{"compound": "Ba(N3)Cl", "space_group": "P21/m", "method": "DFT (r2SCAN)", "√⟨u²⟩ per Cartesian component for Ba at 0 K [Å]": 0.040, "√⟨u²⟩ per Cartesian component for N at 0 K [Å]": 0.070, "√⟨u²⟩ per Cartesian component for Cl at 0 K [Å]": 0.059}
{"compound": "ZnIn2Te4", "space_group": "I-4", "method": "r²SCAN+rVV10", "√⟨u²⟩ per Cartesian component for Zn at 0 K [Å]": 0.051, "√⟨u²⟩ per Cartesian component for In at 0 K [Å]": 0.043, "√⟨u²⟩ per Cartesian component for Te at 0 K [Å]": 0.042}
{"compound": "aluminum iodate (Al(IO3)3)", "space_group": "P63", "method": "DFT (r2SCAN)", "√⟨u²⟩ per Cartesian component for Al at 0 K [Å]": 0.046, "√⟨u²⟩ per Cartesian component for I at 0 K [Å]": 0.035, "√⟨u²⟩ per Cartesian component for O at 0 K [Å]": 0.062}
{"compound": "BaMg2O3", "space_group": "Immm", "method": "DFT (r2SCAN)", "√⟨u²⟩ per Cartesian component for Ba at 0 K [Å]": 0.037, "√⟨u²⟩ per Cartesian component for Mg at 0 K [Å]": 0.048, "√⟨u²⟩ per Cartesian component for O at 0 K [Å]": 0.057}
{"compound": "Ba7O21Ta4Ti2", "space_group": "R-3m", "method": "DFT (r2SCAN)", "√⟨u²⟩ per Cartesian component for Ba at 0 K [Å]": 0.035, "√⟨u²⟩ per Cartesian component for Ti at 0 K [Å]": 0.038, "√⟨u²⟩ per Cartesian component for Ta at 0 K [Å]": 0.027, "√⟨u²⟩ per Cartesian component for O at 0 K [Å]": 0.058}
{"compound": "SrZrTeO6", "space_group": "P-31c", "method": "DFT (r2SCAN)", "√⟨u²⟩ per Cartesian component for Sr at 0 K [Å]": 0.042, "√⟨u²⟩ per Cartesian component for Zr at 0 K [Å]": 0.037, "√⟨u²⟩ per Cartesian component for Te at 0 K [Å]": 0.031, "√⟨u²⟩ per Cartesian component for O at 0 K [Å]": 0.057}
{"compound": "FeSi64", "space_group": "P-43m", "method": "DFT (r2SCAN)", "√⟨u²⟩ per Cartesian component for Fe at 0 K [Å]": 0.047, "√⟨u²⟩ per Cartesian component for Si at 0 K [Å]": 0.048}
{"compound": "cesium plutonyl chloride (Cs2PuO2Cl4)", "space_group": "C2/m", "method": "r²SCAN+rVV10", "√⟨u²⟩ per Cartesian component for Cs at 0 K [Å]": 0.051, "√⟨u²⟩ per Cartesian component for Pu at 0 K [Å]": 0.037, "√⟨u²⟩ per Cartesian component for O at 0 K [Å]": 0.076, "√⟨u²⟩ per Cartesian component for Cl at 0 K [Å]": 0.066}
{"compound": "Al4BaO12Sb2", "space_group": "I4/m", "method": "DFT (r2SCAN)", "√⟨u²⟩ per Cartesian component for Ba at 0 K [Å]": 0.039, "√⟨u²⟩ per Cartesian component for Al at 0 K [Å]": 0.042, "√⟨u²⟩ per Cartesian component for Sb at 0 K [Å]": 0.028, "√⟨u²⟩ per Cartesian component for O at 0 K [Å]": 0.050}
{"compound": "Ag2AlInSe4", "space_group": "I-4", "method": "r²SCAN+rVV10", "√⟨u²⟩ per Cartesian component for Ag at 0 K [Å]": 0.057, "√⟨u²⟩ per Cartesian component for In at 0 K [Å]": 0.044, "√⟨u²⟩ per Cartesian component for Al at 0 K [Å]": 0.054, "√⟨u²⟩ per Cartesian component for Se at 0 K [Å]": 0.047}
{"compound": "SrCl2·2H2O", "space_group": "C2/c", "method": "r²SCAN+rVV10", "√⟨u²⟩ per Cartesian component for Sr at 0 K [Å]": 0.049, "√⟨u²⟩ per Cartesian component for O at 0 K [Å]": 0.073, "√⟨u²⟩ per Cartesian component for H at 0 K [Å]": 0.148, "√⟨u²⟩ per Cartesian component for Cl at 0 K [Å]": 0.062}
{"compound": "pyrite-type nickel disulfide", "space_group": "Pa-3", "method": "DFT (r2SCAN)", "√⟨u²⟩ per Cartesian component for Ni at 0 K [Å]": 0.043, "√⟨u²⟩ per Cartesian component for S at 0 K [Å]": 0.046}
{"compound": "cadmium phosphite (CdHPO3)", "space_group": "R-3", "method": "DFT (r2SCAN)", "√⟨u²⟩ per Cartesian component for Cd at 0 K [Å]": 0.040, "√⟨u²⟩ per Cartesian component for H at 0 K [Å]": 0.132, "√⟨u²⟩ per Cartesian component for P at 0 K [Å]": 0.045, "√⟨u²⟩ per Cartesian component for O at 0 K [Å]": 0.063}
{"compound": "Gd2CBr", "space_group": "P63/mmc", "method": "DFT (r2SCAN)", "√⟨u²⟩ per Cartesian component for Gd at 0 K [Å]": 0.033, "√⟨u²⟩ per Cartesian component for C at 0 K [Å]": 0.063, "√⟨u²⟩ per Cartesian component for Br at 0 K [Å]": 0.045}
{"compound": "ordered AlSb0.75As0.25", "space_group": "P-43m", "method": "r²SCAN+rVV10", "√⟨u²⟩ per Cartesian component for Al at 0 K [Å]": 0.053, "√⟨u²⟩ per Cartesian component for Sb at 0 K [Å]": 0.039, "√⟨u²⟩ per Cartesian component for As at 0 K [Å]": 0.043}
{"compound": "cupric oxide (CuO)", "space_group": "I4/m", "method": "DFT (r2SCAN)", "√⟨u²⟩ per Cartesian component for Cu at 0 K [Å]": 0.041, "√⟨u²⟩ per Cartesian component for O at 0 K [Å]": 0.055}
{"compound": "F7RhSr2", "space_group": "P21/c", "method": "DFT (r2SCAN)", "√⟨u²⟩ per Cartesian component for Sr at 0 K [Å]": 0.043, "√⟨u²⟩ per Cartesian component for Rh at 0 K [Å]": 0.035, "√⟨u²⟩ per Cartesian component for F at 0 K [Å]": 0.065}
{"compound": "ordered ZnSe0.5S0.5", "space_group": "P-4m2", "method": "DFT (r2SCAN)", "√⟨u²⟩ per Cartesian component for Zn at 0 K [Å]": 0.048, "√⟨u²⟩ per Cartesian component for Se at 0 K [Å]": 0.041, "√⟨u²⟩ per Cartesian component for S at 0 K [Å]": 0.050}
{"compound": "CaB4S7", "space_group": "Pmn21", "method": "DFT (r2SCAN)", "√⟨u²⟩ per Cartesian component for Ca at 0 K [Å]": 0.067, "√⟨u²⟩ per Cartesian component for B at 0 K [Å]": 0.057, "√⟨u²⟩ per Cartesian component for S at 0 K [Å]": 0.047}
{"compound": "Se2TeY2", "space_group": "Immm", "method": "r²SCAN+rVV10", "√⟨u²⟩ per Cartesian component for Y at 0 K [Å]": 0.041, "√⟨u²⟩ per Cartesian component for Te at 0 K [Å]": 0.049, "√⟨u²⟩ per Cartesian component for Se at 0 K [Å]": 0.043}
{"compound": "FeSe4V2", "space_group": "Cm", "method": "DFT (r2SCAN)", "√⟨u²⟩ per Cartesian component for Fe at 0 K [Å]": 0.049, "√⟨u²⟩ per Cartesian component for V at 0 K [Å]": 0.045, "√⟨u²⟩ per Cartesian component for Se at 0 K [Å]": 0.040}
{"compound": "LaFeAsO", "space_group": "P4/nmm", "method": "DFT (r2SCAN)", "√⟨u²⟩ per Cartesian component for La at 0 K [Å]": 0.033, "√⟨u²⟩ per Cartesian component for Fe at 0 K [Å]": 0.045, "√⟨u²⟩ per Cartesian component for As at 0 K [Å]": 0.042, "√⟨u²⟩ per Cartesian component for O at 0 K [Å]": 0.057}
{"compound": "P2Se", "space_group": "P21/m", "method": "r²SCAN+rVV10", "√⟨u²⟩ per Cartesian component for P at 0 K [Å]": 0.051, "√⟨u²⟩ per Cartesian component for Se at 0 K [Å]": 0.047}
{"compound": "CrMoS2Se2", "space_group": "P-6m2", "method": "r²SCAN+rVV10", "√⟨u²⟩ per Cartesian component for Cr at 0 K [Å]": 0.040, "√⟨u²⟩ per Cartesian component for Mo at 0 K [Å]": 0.032, "√⟨u²⟩ per Cartesian component for Se at 0 K [Å]": 0.040, "√⟨u²⟩ per Cartesian component for S at 0 K [Å]": 0.045}